First-principles data

Cs2SnSe3 [C2/m] was studied in HSE06, where its formation enthalpy equals -1.04 eV per atom.

Zr4SiC3 [Cmcm, No. 63] was studied in r²SCAN, where its formation enthalpy equals -0.88 eV per atom.

Within r²SCAN, Mg2Co2In [P4/mbm, No. 127] is found to have a formation enthalpy of 0.08 eV per atom.

Within r²SCAN, Sc6Se5 [C2/m, No. 12] is found to have a formation enthalpy of -1.61 eV per atom.

Cd2SnGeP4 [I-4] was studied in r2SCAN+rVV10, where its formation enthalpy equals -0.16 eV per atom.

Within r²SCAN, Sc5Pt4Hg [P4/mmm] is found to have a formation enthalpy of -1.14 eV per atom.

La2Pd2O7 [Fd-3m, No. 227] was studied in r²SCAN, where its formation enthalpy equals -2.02 eV per atom.

cubic perovskite BaMoO3 [Pm-3m, No. 221] was studied in r²SCAN, where its formation enthalpy equals -2.64 eV per atom. In the lab, BaMoO3 (Pm-3m) shows a formation enthalpy of -289 kcal/mol (298 K).

Within r2SCAN+rVV10, thiospinel CuIr2S4 [Fd-3m] is found to have a formation enthalpy of -0.49 eV per atom.

Within PBEsol, Ta4N5 [I4/m] is found to have a formation enthalpy of -1.26 eV per atom.

ZnFeCrO4 [Imma, No. 74] was studied in r2SCAN+U, where its formation enthalpy equals -1.98 eV per atom.

double perovskite Ba2CaTeO6 was studied in r²SCAN, where its formation enthalpy equals -2.65 eV per atom.

Within r²SCAN, Ag3Sn2Ge3P6 [I-43m, No. 217] is found to have a formation enthalpy of -0.07 eV per atom.

Within r2SCAN+rVV10, KTbZnTe3 [Cmcm, No. 63] is found to have a formation enthalpy of -1.27 eV per atom.

beta-InSe [P63/mmc] was studied in r2SCAN+rVV10, where its formation enthalpy equals -0.65 eV per atom. As measured, InSe (phase not stated) has a formation enthalpy of -0.6115 eV/atom (powder, 298.15 K, uncertainty 13 kJ/mol, auxiliary data not documented, oxygen combustion calorimetry).

Ti2CAs [P63/mmc] was studied in r²SCAN, where its formation enthalpy equals -1.01 eV per atom.

Li2CdSnS4 [I-42m] was studied in r2SCAN+rVV10, where its formation enthalpy equals -1.01 eV per atom.

Within r²SCAN, Mg2HgSe3 [Cmc2_1, No. 36] is found to have a formation enthalpy of -1.06 eV per atom.

Sc4GeTe4 [C2/m, No. 12] was studied in r2SCAN+D4, where its formation enthalpy equals -1.34 eV per atom.

Within r²SCAN, Cs3AuO [P6_3/mmc, No. 194] is found to have a formation enthalpy of -0.85 eV per atom.

Within r²SCAN, Gd2PtAl6Si4 [R-3m, No. 166] is found to have a formation enthalpy of -0.57 eV per atom.

Within HSE06, BeCdSi2P4 [I-4, No. 82] is found to have a formation enthalpy of -0.31 eV per atom.

orthorhombic LiTiO(PO4) was studied in r2SCAN+U, where its formation enthalpy equals -2.89 eV per atom.

Within r²SCAN, MoOs3 [P6_3/mmc, No. 194] is found to have a formation enthalpy of -0.05 eV per atom.

Within r2SCANh, Ag2MgGeSe4 [I-4, No. 82] is found to have a formation enthalpy of -0.59 eV per atom.

Mg5Ag2 [Ibam, No. 72] was studied in r²SCAN, where its formation enthalpy equals -0.11 eV per atom.

Within r2SCAN+rVV10, Ca4Mg3H14 [P-62m] is found to have a formation enthalpy of -0.52 eV per atom.

Within r²SCAN, Y3Ge4 [Cmcm, No. 63] is found to have a formation enthalpy of -0.87 eV per atom.

Within r²SCAN, ilmenite NiTiO3 [R-3] is found to have a formation enthalpy of -2.48 eV per atom. As measured, it has a formation enthalpy of -287.35 kcal/mol (298 K).

Cu2ZnSiTeSe3 [Cm] was studied in r2SCANh, where its formation enthalpy equals -0.47 eV per atom.

Within r²SCAN, Li2AgAl2 [R-3m] is found to have a formation enthalpy of -0.23 eV per atom.

Within r²SCAN, Sn2Te5 [C2/m, No. 12] is found to have a formation enthalpy of -0.10 eV per atom.